Computed values

amorphous TiO2 with 4.1 OH per nm², reaction [C6H5N]H* + Ti(NMe2)4 → [C6H5N]Ti(NMe2)3* + HNMe2 (Ti(NMe2)4 = tetrakis(dimethylamido)titanium) at a full inhibitor layer of aniline (bound by aniline + OH* → C6H6N* + H2O; 2.7 per nm²), 1.46 nm² cell, gas at 10 Pa | transition-state theory on optB88-vdW//r2SCAN+rVV10 (remark: not checked against measurements; one patch of a glass that a learned potential made; with estimated vibrations) | log10 of the rate constant from the adsorbed state in s⁻¹ at 250 °C: -3.3
cubic BAs in F-43m, Ti on B's site, neutral, 1 unpaired electron, Ti relaxed off the site, like an interstitial beside a vacancy | r2SCAN + T-matrix and Boltzmann transport (remark: this method missed its lab check; leaves out scattering by the defect's spin or reorientation; rough, as it's largely extrapolated to long waves; rough, as its electronic state depends on the k-points) | κL at room temperature with 1 × 10²¹ defects/cm³: 29.9 W/m·K
single Ti atom on free-standing graphene with an O-doped divacancy (4 rim C atoms replaced by O) | rev-vdW-DF2 on r2SCAN+rVV10 geometries (remark: not checked against measurements; leaving the opening costs more; a lower state that displaces an atom of the sheet isn't counted) | permeation barrier across the sheet, referenced to the lowest-energy site: 2.54 eV
pristine Co(0001), MoO2Cl2 adsorbed on a full inhibitor layer of aniline (bound by aniline → C6H6N* + ½ H2; 2.0 per nm²), surface cell area 1.47 nm², p = 10 Pa | transition-state theory on optB88-vdW//r2SCAN+rVV10 (remark: not checked against measurements; the inhibitors move aside, over an unknown barrier; with estimated vibrations) | log10(θ) at adsorption-desorption equilibrium for the intact molecule, 400 °C, reactions ignored: -3.8
the gas-phase abstraction MoH2Cp2 + H → MoHCp2 + H2 | PBE0-D3(BJ) on a saddle from the learned potential OrbMol-v2 (remark: not checked against measurements; DFT didn't confirm this saddle) | E_elec(TS) − E_elec(separated reactants) on the doublet surface: -19.8 kJ/mol
bare NiAl(110), C atom (bonded to 3 H and N; one of 3 alike) of intact adsorbed NMe3, coverage 1.08 per nm² | r2SCAN on r2SCAN+rVV10 geometries | Bader atomic charge q(C) in the electronic ground state: 0.27 e | CLS_max − CLS_min for C 1s over like atoms (initial state): 0.07 eV
amorphous oxide of Ga and Zn in the atomic ratio 1:1, Ga atom (bonded to 4 O; 2.36 Å from the defect) at an O vacancy (charge +2; the missing O was bonded to 2 Ga and 2 Zn; nearest metals Ga at 1.8 Å, Ga at 2.4 Å, Zn at 2.5 Å, Zn at 2.8 Å and Zn at 2.8 Å) | DFT (r2SCAN) (remark: such values missed their lab check; a learned potential made the glass; includes a lasting rearrangement of the glass) | C_Q (e²qQ/h) of ⁷¹Ga: -13.9 MHz | asymmetry parameter of the nuclear quadrupole interaction: 0.22
a single Al adatom on Pd(111) | transition-state theory on RPBE with PBEsol's prefactor (remark: the same calculation in r2SCAN+rVV10 missed its lab check on barriers; the slab's magnetism may be an artefact) | single-path hopping rate in the most favourable direction at 25 °C: 1.1e+10 s⁻¹ | single-path hopping rate in the most favourable direction at 100 °C: 3.5e+10 s⁻¹ | single-path hopping rate in the most favourable direction at 250 °C: 1.4e+11 s⁻¹
TaRhGe in Pnma, no. 62, r²SCAN meta-GGA geometry, axes labelled c, a, b from longest to shortest | PBEsol + Boltzmann transport with a constant mean free path (remark: the same calculation in r2SCAN missed its lab check; the mean Hall coefficient's sign depends on the scattering that is assumed) | ordinary RH at 295 K (H ∥ a, low-field limit, negative if electron-like): 20.2 ×10⁻¹⁰ m³/C | initial slope dρ_H/dB of the ordinary Hall resistivity for B ∥ b at 295 K (negative if electron-like): 20.1 ×10⁻¹⁰ m³/C | initial slope dρ_H/dB of the ordinary Hall resistivity at 295 K for B ∥ c (negative if electron-like): -3.93 ×10⁻¹⁰ m³/C | direction-averaged initial slope dρ_H/dB of the ordinary Hall resistivity at 295 K (negative if electron-like): 12.1 ×10⁻¹⁰ m³/C
bare Mo(110), reaction SiH2(NEt2)2 → C8H21N2Si* + H* (by C-H scission; SiH2(NEt2)2 = bis(diethylamino)silane) at a full inhibitor layer of butanethiol (bound by BuSH → C4H9S* + ½ H2; 5.9 per nm²), 1.54 nm² cell, gas at 10 Pa | transition-state theory on rev-vdW-DF2//r2SCAN+rVV10 (remark: not checked against measurements; from a constrained structure, not a true saddle; with estimated vibrations) | Arrhenius activation energy of the surface reaction starting from the adsorbed state at 250 °C: 5.04 eV | log10 of the rate constant from the adsorbed state in s⁻¹ at 250 °C: -36.8 | decadic logarithm of the reaction probability per incident molecule at 250 °C: -52.4
isolated neutral Zn–Hf diatomic system, lowest electronic state found, relative to the separated-atom limit | scalar-relativistic r2SCAN (remark: not checked against measurements) | interaction energy at a separation of 0.35 Å: 7643.5 eV | interaction energy at a separation of 0.4 Å: 5138.8 eV | interaction energy at a separation of 0.45 Å: 3583.4 eV | interaction energy at a separation of 0.5 Å: 2568.0 eV | interaction energy at a separation of 0.6 Å: 1374.3 eV | interaction energy at a separation of 0.7 Å: 746.4 eV
InGaZnO₄ (amorphous, low density, 5.24 g/cm³), O atom (neighbours Ga at 1.94 Å (which has 5 O), Zn at 1.95 Å (4 O), In at 2.21 Å (5 O), In at 2.33 Å (4 O); 4.62 Å from the defect) at an O vacancy holding two H (charge +1; as one H on metal and a hydroxyl; the missing O was bonded to 1 In, 1 Ga and 1 Zn; nearest metals Ga at 1.7 Å, Zn at 2.0 Å, Zn at 2.9 Å, In at 3.0 Å and In at 3.6 Å) | LAK on r2SCAN geometries (remark: a learned potential made the glass) | s-like net spin within the atom's PAW radius: 0.007 electrons | p contribution to the atom's net spin in its projector augmented-wave (PAW) sphere: 0.045 electrons